DFT-r2SCAN gives Y₂IrGe [Amm2] a mass density of 8.26 g/cc, a ΔE vs. competing phases of 24 meV/atom, an atomisation energy per atom of 5.75 eV per atom and a DOS(EF) of 0.54 per eV per atom.
DFT-r2SCAN gives an ordered Hf₀.₂₅Zr₀.₇₅O₂(111) slab [P1] a specific surface energy of 1.4 J m⁻².
DFT-r2SCAN gives TiVC [I4̄2d] a ρ(300 K) for 8 nm × 8 nm wire (r2SCAN, SOC-corrected where applicable) of 41.4 μΩ-cm, a Drude relaxation time at 300 K (r2SCAN, with any spin-orbit correction) of 14.4 fs, a phonon contribution to the resistivity at 77 K from Ziman's formula with the r2SCAN functional and any spin-orbit coupling (SOC) correction of 4.37 μΩ-cm, a plasma energy ħω_p calculated with r2SCAN, including any SOC shift of 2.77 eV, a phonon-limited TCR at 300 K (r2SCAN, including any SOC correction) of 0.415 % per K and a r2SCAN electrical resistivity anisotropy ratio (max/min, including any SOC correction) of 1.87.
DFT-r2SCAN gives KNa₂AuO₂ [Pnnm] a net magnetic moment μ of 0.0 μ_B/atom.
r2SCAN's bands fitted to HSE06's (with spin-orbit coupling) gives Ag2BeGeO4 [I-4] a band gap used in the calculation (HSE06 with spin-orbit coupling) of 2.14 eV.
DFT-HSE06 predicts that RbGd₂CuS₄ [Cmcm] (remark: without scattering by spins) has an a-axis lattice thermal conductivity at 300 K (BTE, HSE06) of 3.76 W/(m K), a HSE06 phonon thermal conductivity in the b direction at 300 K from Boltzmann transport theory of 2.03 W/(m K), a κL,c (300 K, BTE, HSE06) of 2.14 W/(m K), an average lattice thermal conductivity without isotope scattering at 300 K from the Boltzmann transport equation using HSE06 of 2.67 W/(m K) and a κph at 300 K along the most thermally conductive direction, from the BTE at the HSE06 level of 3.76 W/(m K).
DFT-r2SCAN predicts that a Mg₇In₅(313̄) slab [C2/m] has a work function of 3.8 eV.
DFT-r2SCAN gives the (010) surface plane of SnO(SO₄) [Pnma] a specific surface energy of 0.5 J m⁻².